DFT results

## BaSn2O3 (space group Pnna), neutral Sn vacancy, 24-atom cell, from the pure elements
LDA results
remark: doubtful: it includes the strain energy of another functional's geometry
E_f: 3.00 eV

## Ti3B4 (space group Immm), (100) surface, 4.5 Å film
r2SCAN results
work function φ: 3.95 eV

## cubic perovskite KNiF3, neutral missing nickel atom (VNi), 40 atoms per supercell, pure elements as reference
PBEsol results
remark: doubtful: two programs disagree under PBEsol
E_f: 1.74 eV

## La2Sb (space group Pnma), (110) surface, 8.1 Å film
vdW-DF3-opt2 results
work function φ: 3.22 eV

## Nb-Co compound NbCo2 (space group Fd-3m, no. 227), niobium-site sodium (NaNb), 1 in every 8 substituted
MS-B86bl results
remark: doubtful: it includes the strain energy of another functional's geometry
substitution energy: 2.65 eV

## Co-Zn compound Co3Zn (space group R-3m, no. 166), (11-20) surface plane, slab thickness = 7.5 Å
HISS results
work function φ: 4.39 eV

## SrCa2NSb (space group P4/mmm, no. 123)
PET-OMat-S (machine-learned potential) results
volume per atom: 25.0 A^3/atom

## osmium chloride (OsCl4) (space group Cmmm, no. 65), osmium-site vanadium, 1 in every 6 substituted
r2SCANh results
theoretical largest Eg near the Fermi energy: 1.276 eV
theoretical energy gap between occupied and unoccupied states: 1.276 eV
total spin moment ms of the cell: 1 μ_B
largest on-site spin moment: 1.245 μ_B

## Nb-Ni-Al compound NbNi2Al (space group P63/mmc, no. 194), (11-20) surface plane, slab thickness = 10.0 Å
HSE06 results
work function φ: 4.63 eV

## indium gallium sulfide (InGaS2) (space group C2/c, no. 15), (010) surface plane, slab thickness = 11.9 Å
HISS results
remark: doubtful: it includes the strain energy of another functional's geometry
surface energy γ: 0.25 J/m2

## Sr2ZnTe2F2 (space group P-4m2, no. 115)
HSE06 results
theoretical largest Eg near the Fermi energy: 2.691 eV
theoretical energy gap between occupied and unoccupied states: 2.691 eV

## BaPd2P4 (space group I4/mmm), O substituting for P, 1 in 16
WC results
substitution energy: -0.44 eV

## purple plague (AuAl2) (space group Fm-3m, no. 225), aluminum-site silicon (SiAl), 1 in every 16 substituted
vdW-DF2 results
density of states within about 0.4 eV of the Fermi energy: 0.275 states/eV per atom

## Be2SnSiP4 (space group I-4, no. 82), silicon-site indium (InSi), 1 in every 5 substituted
r2SCAN+rVV10 results
remark: doubtful: it includes the strain energy of another functional's geometry
substitution energy: 1.14 eV

## silver selenide (Ag2Se) (space group Pnma, no. 62), (001) surface plane, slab thickness = 13.8 Å
LDA results
ionization energy: 5.47 eV

## Ti3GaCN (space group P-3m1), Sn substituting for Ga, 1 in 8
MACE-MPA-0 (machine-learned potential) results
substitution energy: 0.29 eV

## Ba-Mg-Ag compound BaMgAg (space group Pnma, no. 62), (001) surface plane, slab thickness = 13.5 Å
HSE06 results
density of states within about 0.2 eV of the Fermi energy: 0.610 states/eV per atom

## In3BAs2Sb2 (space group P1, no. 1), indium-site iron (FeIn) (site 1 of 3), 1 in every 12 substituted
SevenNet-l3i5 (machine-learned potential) results
substitution energy: 1.10 eV

## InGaNAs (space group Cm, no. 8), neutral interstitial oxygen (O_i), 32 atoms per supercell, pure elements as reference
PBEsol results
E_f: -1.66 eV

## rhombohedral Bi, cadmium substitutional (CdBi), 1 in every 32 substituted
PBEsol results
remark: doubtful
substitution energy: 0.66 eV

## rutile-type RuO2(110) surface, slab thickness = 15.8 Å
r2SCAN results
density of states within about 0.2 eV of the Fermi energy: 0.565 states/eV per atom

## yttrium tantalum oxide (Y3TaO7) (space group P-1, no. 2), oxygen-site fluorine (FO) (site 4 of 7), 1 in every 28 substituted
HSE06 results
lattice constant a: 6.370 angstrom
b lattice parameter: 6.446 angstrom
unit-cell parameter c: 7.445 angstrom
⟨dNN⟩ at the dopant site: 2.164 angstrom
relative change in volume per atom: -0.411 %

## barium silicide (BaSi) (space group Pnma, no. 62), neutral missing barium atom (VBa), 32-atom cell, Si-rich growth conditions
r2SCAN+SOC results
E_f: 1.06 eV

## iron tantalum oxide (FeTa2O6) (space group C2/m, no. 12)
r2SCAN results
effective mass of electrons: 1.82 mₑ

## tantalum tungsten molybdenum phosphide (TaW2MoP4) (space group P3m1, no. 156), phosphorus-site boron (BP) (next to 3 Mo and 3 W), 1 in every 16 substituted
HSE06 results
substitution energy: 0.73 eV

## tetragonal PdS, palladium-site calcium (CaPd) (site 3 of 3), 1 in every 16 substituted
r2SCAN+SOC results
substitution energy: -2.61 eV

## NaHS (space group R3m), P substituting for S, 1 in 12
r2SCAN results
substitution energy: 2.92 eV

## Cr4BC (space group I422, no. 97)
MN12-SX results
theoretical energy gap: 0.00 eV

## ilmenite-type CuVO3 (space group R-3, no. 148), copper-site gallium (Ga_Cu), 1 in every 8 substituted
r2SCAN results
total spin moment ms of the cell: 2.001 μ_B
largest on-site spin moment: 0.703 μ_B

## Sc5Si2Bi (space group Fmmm, no. 69), neutral silicon-on-bismuth antisite (SiBi), 32 atoms per supercell, pure elements as reference
PBEsol results
E_f: -0.02 eV

## Pd-Ni-Zn compound Pd2Ni2Zn3 (space group R-3m, no. 166)
PBEsol results
single-crystal elastic constant C33: 286.7 GPa
single-crystal elastic constant C44: 31.84 GPa
νH: 0.391
aggregate compressional wave velocity VP: 4.797 km s⁻¹
shear sound speed (polycrystalline): 2.026 km s⁻¹
Debye temperature from elastic constants: 292.8 K

## V2CS (space group R-3m, no. 166)
r2SCAN+SOC results
density of states within about 0.4 eV of the Fermi energy: 0.663 states/eV per atom